DFT results

LAK on r2SCAN geometries predicts that an O atom (bonded to 2 In, 1 Ga and 1 Zn; 3.09 Å from the defect) at an O vacancy holding one H (charge +1; as H on metal; the missing O was bonded to 1 In, 1 Ga and 1 Zn; nearest metals Ga at 2.0 Å, Zn at 2.0 Å, In at 2.5 Å, Zn at 3.2 Å and In at 3.4 Å) in InGaZnO4 in the amorphous phase (remark: such values missed their lab check; a learned potential made the glass) has a quadrupole coupling C_Q of ¹⁷O of -2.45 MHz.